SiO2 (amorphous, dried, strained and exposed Si, free OH: 1.4/nm²), surface O atom (bonded to Si, and to Al of the adsorbate; 0.9 Å below the adsorbate-free surface's top heavy atom) beside reacted AlMe2Cl (split into CH3AlCl (on O) and CH3 (on Si)), adsorbed at an areal density of 0.69/nm² by r2SCAN+rVV10 (remark: one small patch, and a learned potential made the glass; the surface is metastable, as it has a lower form; other products may be lower) -> O–Si bond length 1.60 Å, O–Al bond length to the adsorbate 1.68 Å